[r²SCAN+rVV10] wurtzite-derived Zn2PN3: formation energy from the elements = -0.60 eV/atom